First-principles data

We ran r2SCAN and r2SCAN+rVV10 on monoclinic tin(II) methylphosphonate in P2_1/c, no. 14 and found that its static dielectric constant is 6.1. We ran r2SCAN and r2SCAN+rVV10 on laurionite-type barium hydroxide iodide and found that its static dielectric constant is 8.1. In the lab, MoO3 (phase not stated) shows a static permittivity of 12 (77 K, at 10 kHz). When MoO3-II in P21/m is calculated with r2SCAN and r2SCAN+rVV10, the static dielectric constant is 15.6. When La5Ta2O12 in C2/m is calculated with r2SCAN and HSE06, the static dielectric constant is 18.5. When hexagonal KSbZn in P6_3/mmc, no. 194 is calculated with r2SCAN and r2SCAN+rVV10, the static dielectric constant is 12.4. We ran r2SCAN+U and HSE06 on monoclinic Co5O15Sr6 in C2, no. 5 and found that its static dielectric constant is 21.2. We ran r2SCAN meta-GGA on orthorhombic HgS3Zn2 in Fdd2, no. 43 and found that its static dielectric constant is 11.7. We ran r2SCAN and r2SCAN+rVV10 on cubic AlGa7Sb8 in F-43m, no. 216 and found that its static dielectric constant is 15.6. In experiments on PbZr0.25Ti0.75O3 (alloy, tetragonal perovskite, P4mm), the static permittivity is 300 (at 1 kHz, sputtered film on Pt/Ti/Si). We ran r2SCAN meta-GGA on tetragonal PZT 25/75 in I4mm, no. 107 and found that its static dielectric constant is 72.6. We ran r2SCAN meta-GGA on tetragonal Ba4O10Sn3 in I4/mmm, no. 139 and found that its static dielectric constant is 17.4. When triclinic BOS in P1, no. 1 is calculated with r2SCAN and r2SCAN+rVV10, the static dielectric constant is 4.8. When t-barium tin tetrafluoride is calculated with r2SCAN and r2SCAN+rVV10, the static dielectric constant is 24.6. When monoclinic cobalt nickel pyrophosphate in C2, no. 5 is calculated with r2SCAN+U and HSE06, the static dielectric constant is 9.0. When triclinic Bi14MoO24 in P1, no. 1 is calculated with r2SCAN meta-GGA, the static dielectric constant is 25.9. We ran r2SCAN and r2SCAN+rVV10 on orthorhombic Cd2HgSeTe2 in Cmc2_1, no. 36 and found that its static dielectric constant is 13.2. Measurements on CdSe (P63mc) find a static permittivity of 10.2 (300 K, for longitudinal acoustic mode). We ran r2SCAN and r2SCAN+rVV10 on CdSe in R3m and found that its static dielectric constant is 9.7.